| formula | space group | case | theory | lowest optical phonon at the zone centre (negative if imaginary) [cm⁻¹] |
|---|---|---|---|---|
| ordered Ga0.2Al0.8P0.8Sb0.2 | R3m | - | PBEsol | 43.93 |
| TiSn2Se6 | C2/m | -2% biaxial strain in the (001) plane | rVV10 | -42.19 |